W(NtBu)2(NMe2)2 adsorbed on bare Pd(111), 0.61 intact molecules per nm²; vdW-DF2 (remark: may include a relaxation of the slab itself); d_min(N_ads-Pd_surf): 2.25 Å
iron (Fe) (Im-3m, #229), sheared along [001] on (110), cell otherwise free to relax; DFT-r2SCAN (remark: functionals differ widely for this metal; past the first instability in PBEsol); τ_true at shear strain γ = 22.7%: 15.0 GPa; τ_true at shear strain γ = 24.5%: 14.8 GPa; τ_true at shear strain γ = 28%: 14.1 GPa